When a molybdenum-on-niobium substitution in A15 RhNb3 (sublattice concentration 1/24) is calculated with DFT-HSE06, the DOS within ~0.4 eV of EF is 0.584 states/eV per atom.

We ran DFT-HSE06 on a neutral zinc-on-lanthanum antisite defect (12-fold site) in Zn4ScLa3 (P4/mmm) (32-atom host supercell) and found that its DOS within ~0.4 eV of EF is 0.728 states/eV per atom.

We ran rev-vdW-DF2 on RhAg2Ir4 (Cmcm) and found that its DOS within ~0.4 eV of EF is 1.067 states/eV per atom.

When a cadmium-on-indium substitution in InPd2Yb2 (P4/mbm) (sublattice concentration 1/6) is calculated with DFT (LDA) (remark: doubtful: the average over energy may be far from the value at the Fermi level itself, and can even change the other way), the DOS within ~0.4 eV of EF is 4.895 states/eV per atom.

When Fe2Pd5 (P-1) is calculated with DFT-PBEsol, the DOS within ~0.4 eV of EF is 0.842 states/eV per atom, the degree of spin polarisation around EF is -55.07 % and the largest on-site spin moment is 3.196 Bohr magnetons.

When a neutral nickel-site vacancy (10-fold site) in Ni3Si4 (P-1) (35-atom host supercell) is calculated with mBEEF, the DOS within ~0.4 eV of EF is 0.321 states/eV per atom.

We ran HISS on a neutral O interstitial in Zr5N2 (P-1) (28-atom cell) and found that its DOS within ~0.4 eV of EF is 0.408 states/eV per atom.

We ran mBEEF on a neutral molybdenum-on-iron antisite defect in FeMoO4 (iron(II) molybdate) (F-43m) (24-atom host supercell) and found that its DOS within ~0.4 eV of EF is 0.315 states/eV per atom, its degree of spin polarisation around EF is -93.09 %, its total magnetization of the cell is 12 Bohr magnetons and its largest on-site spin moment is 3.624 Bohr magnetons.

When an antimony-on-aluminum substitution in B2 ruthenium aluminide (Pm-3m) (x_Sb = 12.5%) is calculated with DFT-PBEsol (remark: doubtful), the DOS within ~0.4 eV of EF is 0.606 states/eV per atom.

We ran DFT-HSE06 on a neutral carbon-site vacancy (site 2 of 3) in Zr7C3N4 (Cm) (42-atom host supercell) and found that its DOS within ~0.4 eV of EF is 0.222 states/eV per atom.

We ran DFT-r2SCAN on an antimony-on-tin substitution in Sn2CuLa8 (P-1) (sublattice concentration 1/6) and found that its DOS within ~0.4 eV of EF is 1.068 states/eV per atom.

We ran DFT-r2SCAN on a bismuth-on-germanium substitution (next to 5 Ge, 2 Mo and 3 W) in ordered W0.2Mo0.8Ge2 (Fmmm) (sublattice concentration 1/30) and found that its DOS within ~0.4 eV of EF is 0.223 states/eV per atom.

We ran r2SCAN+SOC on a neutral zinc-on-lanthanum antisite defect in Zn3La2Ca (P4/mmm) (24-atom host supercell) and found that its DOS within ~0.4 eV of EF is 0.753 states/eV per atom.

When a neutral yttrium-site vacancy in BiYLaTe (R3m) (52-atom host supercell) is calculated with DFT-PBEsol, the DOS within ~0.4 eV of EF is 0.395 states/eV per atom.

We ran DFT-HSE06 on Ga2Pt3Ca (P6/mmm) (remark: doubtful) and found that its DOS within ~0.4 eV of EF is 0.187 states/eV per atom.

We ran HSE12s on a hafnium-on-tantalum substitution in ordered Ta0.4Nb0.6Ru (P2/m) (sublattice concentration 1/6) (remark: doubtful: the cell isn't fully relaxed) and found that its DOS within ~0.4 eV of EF is 0.282 states/eV per atom.

When Ni substituting for Mn (site 1 of 2) in YScMn2CSi2 (Cm) (1 in 8) is calculated with DFT-HSE06, the DOS within ~0.4 eV of EF is 0.412 states/eV per atom, the degree of spin polarisation around EF is 12.03 %, the total magnetization of the cell is 18.31 Bohr magnetons and the largest on-site spin moment is 2.892 Bohr magnetons.

When a neutral sulfur-site vacancy (next to 4 Ni) in AgNi6S8 (R-3) (30-atom host supercell) is calculated with HSE12s, the DOS within ~0.4 eV of EF is 0.326 states/eV per atom.

We ran DFT-PBEsol on an arsenic-on-antimony substitution in Sc4Ge2Sb (I-42d) (sublattice concentration 1/4) and found that its DOS within ~0.4 eV of EF is 0.727 states/eV per atom.

When an aluminum-on-germanium substitution (site 4 of 8) in ordered Sn0.1Ge0.8Si0.1 (R3m) (sublattice concentration 1/24) is calculated with DFT-PBEsol (remark: doubtful: it relaxed to a cell whose proportions differ from the given one's by over 8%), the DOS within ~0.4 eV of EF is 0.118 states/eV per atom.

We ran DFT-r2SCAN on BaCuO2 (P4/mmm) and found that its DOS within ~0.4 eV of EF is 0.203 states/eV per atom.

When ordered Sn0.5Ge0.5 (P6_3/mmc) is calculated with SCAN, the DOS within ~0.4 eV of EF is 0.061 states/eV per atom.

When neutral interstitial oxygen in AgPd14Mn (P4/mmm) (32-atom host supercell) is calculated with DFT-r2SCAN, the DOS within ~0.4 eV of EF is 1.068 states/eV per atom, the degree of spin polarisation around EF is -9.44 %, the total magnetization of the cell is 13.4 Bohr magnetons and the largest on-site spin moment is 4.239 Bohr magnetons.

We ran DFT-PBEsol on a fluorine-on-oxygen substitution (5-fold site) in güggenite (Cu2MgO3) (x_F = 16.7%) and found that its DOS within ~0.4 eV of EF is 0.458 states/eV per atom.

We ran DFT-r2SCAN on a gallium-on-platinum substitution in Ni5PtMn2 (Pbam) (sublattice concentration 1/4) and found that its DOS within ~0.4 eV of EF is 0.598 states/eV per atom, its degree of spin polarisation around EF is -26.57 % and its largest on-site spin moment is 3.707 Bohr magnetons.

We ran DFT-HSE06 on a bismuth-on-tin substitution in GeSiCSn (Pmc2_1) (sublattice concentration 1/8) and found that its DOS within ~0.4 eV of EF is 0.093 states/eV per atom.

When a chlorine-on-selenium substitution in UOSe (uranium oxyselenide) (P4/nmm) (x_Cl = 12.5%) is calculated with DFT-r2SCAN (remark: doubtful), the DOS within ~0.4 eV of EF is 0.454 states/eV per atom and the degree of spin polarisation around EF is 99.30 %.

When a neutral yttrium-on-magnesium antisite defect in ZnAu3Y3Mg2 (Cm) (27-atom host supercell) is calculated with DFT-PBEsol (remark: doubtful: it relaxed to a cell whose proportions differ from the given one's by over 8%), the DOS within ~0.4 eV of EF is 0.714 states/eV per atom.

We ran PBEsol+D3(BJ) on a neutral gallium-site vacancy in AlGa2 (P4/mmm) (54-atom host supercell) and found that its DOS within ~0.4 eV of EF is 0.400 states/eV per atom.

When Ga substituting for Zr in Zr3O (R-3c) (1 in 24) is calculated with DFT-PBEsol, the DOS within ~0.4 eV of EF is 0.634 states/eV per atom.

When a neutral silver-site vacancy in Ag4Pd2Ca (I4/mmm) (28-atom host supercell) is calculated with r2SCAN+D3(BJ)+SOC, the DOS within ~0.4 eV of EF is 0.321 states/eV per atom.

We ran HISS on a neutral tin-on-niobium antisite defect in full-Heusler SnNi2Nb (32-atom host supercell) (remark: doubtful) and found that its DOS within ~0.4 eV of EF is 0.325 states/eV per atom.